- amorphous InGaZnO4 of low density (4.75 g/cm³), O atom (bonded to 2 Ga and 1 Zn; 3.99 Å from the defect) at an O vacancy (charge +2; the missing O was bonded to 2 In and 1 Zn; nearest metals Zn at 2.4 Å, Zn at 2.8 Å, In at 2.9 Å, Ga at 3.9 Å and Zn at 4.0 Å): LAK on r²SCAN geometries (remark: such values missed their lab check; a learned potential made the glass; includes a lasting rearrangement of the glass; the sign means little, as η is near 1) ¹⁷O quadrupolar coupling constant C_Q 3.50 MHz
- reaction Ru(EtCp)2(g) + 4 HCHO(g) → Ru(s) + 7 C2H2(g) + 4 CO(g) + 6 H2(g): r²SCAN+rVV10//rev-vdW-DF2 (remark: this method missed its lab check, putting depositions too far uphill) reaction energy (electronic) 20.36 eV, reaction free energy at 200 °C with each gas at 1 bar 10.05 eV, reaction free energy at 300 °C with each gas at 1 bar 8.27 eV, reaction free energy at 400 °C with each gas at 1 bar 6.47 eV
- gaseous BBr2, name: boron dibromide: binary-encounter-Bethe (BEB) theory on Hartree-Fock orbitals with an ωB97M-V threshold (remark: not checked against measurements) k_ion (Maxwellian electrons, k_BT = 2 eV) 3.6e-16 m³/s, k_ion (Maxwellian electrons, k_BT = 3 eV) 2.6e-15 m³/s, k_ion (Maxwellian electrons, k_BT = 5 eV) 1.6e-14 m³/s, k_ion (Maxwellian electrons, k_BT = 10 eV) 7.5e-14 m³/s
- platinum dialuminide(3 3 1) surface [Fm-3m, no. 225], outer planes as cut: Pt/Al/Al/Pt at depths of 0.0/0.3/1.0/1.4 Å: r²SCAN+rVV10//rev-vdW-DF2 (remark: not checked against measurements) γ_surf (at mid-range chemical potentials) 2.07 J/m2
- the product complex of the gas-phase ligand exchange RhCl3 + Zn(C2H5)2 → Rh(C2H5)Cl2 + Zn(C2H5)Cl, singlet: ωB97X-D3(BJ) Rh-Cl bond length (bond that breaks during the reaction) 2.39 Å, Mayer bond order of the Rh–Cl bond broken in the reaction 0.58, Zn-C bond length (bond that breaks during the reaction) 4.21 Å, Mayer bond order of the Zn–C bond broken in the reaction 0.00, Rh–C separation for the bond created by the reaction 1.98 Å, MBO of the Rh–C bond that forms in the reaction 1.01
- isolated slab with 6 metal-atom layers built from bulk P42/nmc HfO2 in the (110) orientation, reference cell for hkl: 3.6 × 3.6 × 5.2 Å, adsorbate loading per face: 2 NH3 per 26 Å²: HSE06 on r²SCAN+rVV10 geometries (remark: not checked against measurements; the film left that phase as it relaxed, and what it became depends on the search; the phase may yet survive in DFT; sensitive to the arrangement of H) size of the vacuum-level shift from one face to the other 0.00 eV
- elementary step SiH3I* → SiH3* + I* on the Si termination of C54-TiSi2(111) at 15.4 nm⁻² Si precoverage, surface cell area 1.36 nm²: harmonic transition-state theory on RPBE//rev-vdW-DF2 (remark: the surface itself rearranges; the layer rearranges into a lower form than its reference; the layer is metastable) 300 °C reverse rate constant per site at unit coverages, log10(k/s⁻¹) -3.4
- Ta,N-codoped polar orthorhombic Hf0.5Zr0.5O2 (Pca2₁) with Ta on 3.12% of cation sites and N on 1.56% of anion sites, fully relaxed, one Zr16Hf15TaO63N SQS, lowest unconstrained polarization switching pathway found for 32 f.u.: r²SCAN+rVV10 V‡ per cation site 33.17 Å3, calculated band gap E_g (at the transition state) 4.03 eV
- tetragonal PbTiO3 [P4mm], Hf on Pb's site, with the pure elements as reservoirs: HSE06 (remark: a hybrid suits this metal reservoir poorly; not checked against measurements) formation energy (E_F = E_g/2) -5.65 eV, favoured charge state with the Fermi energy at the middle of the band gap 2 e, E_form at the VBM (q = +2) -8.79 eV, E_form at the VBM (q = +1) -6.14 eV
- non-crystalline In–Ga–Zn oxide with [In]:[Ga]:[Zn] = 3:1:1, O atom (neighbours Zn at 1.96 Å (which has 4 O), Zn at 2.06 Å (4 O), In at 2.10 Å (6 O), In at 2.21 Å (7 O); H at 2.28 Å; 2.28 Å from the defect) at interstitial H (charge 0; as H on metal; nearest metals Zn at 1.7 Å, Zn at 2.0 Å, In at 2.9 Å, In at 3.0 Å and In at 3.2 Å): r2SCAN (remark: a learned potential made the glass; the structure isn't a minimum in HSE06; this form is never the stable one in HSE06) A_iso(¹⁷O) -29.4 MHz, ¹⁷O HFC tensor principal value of least magnitude -15.2 MHz, principal ¹⁷O hyperfine coupling constant of intermediate magnitude -15.4 MHz, oxygen-17 principal hyperfine parameter A of largest magnitude -57.7 MHz
- clean NiAl(110), reaction MoO2Cl2 → MoO2Cl* + Cl*, 0.92 nm² supercell, gas pressure 10 Pa: transition-state theory on rev-vdW-DF2//r²SCAN+rVV10 (remark: this method missed its lab check on sticking probabilities; a higher saddle may lie on the way; a structure isn't fully relaxed) Arrhenius activation energy for reaction from the adsorbed state (250 °C) 0.21 eV, log10 of the forward rate constant from the adsorbed state (s⁻¹) at 250 °C 11.0, log10 of the site-normalized forward reaction rate in s⁻¹ at 250 °C, treating the reaction as irreversible 4.2
- H-terminated Si(110) (apart from the reaction site), band of the Si-H stretch of SiH2 bonded to C and Si (2 modes per cell) at the reacting site after the step SiH3CH3(g) → SiH2CH3* + H* (at two bonded surface atoms (bare Si and bare Si)), cell area 1.3 nm²: r²SCAN+rVV10 (remark: not checked against measurements; this method's intensities are noisy on Si and Ge, and weak ones by twofold or more; the product may have lower forms) per-cell infrared absorption intensity for light polarized normal to the surface 3.4 km/mol